DFT results

VBiS4 [P2/m] by PBE+D3(BJ) => mass density 5.310 g/cm³, ⟨dNN⟩ 2.422 Å, a-axis lattice constant 5.260 Å, unit-cell parameter b 3.512 Å, c-axis length 6.582 Å, cell angle beta (conventional cell) 93.45 degrees
NiAu [P4/mmm], spins alternating (110) planes by PBE => mass density 14.81 g/cm³, ⟨dNN⟩ 2.651 Å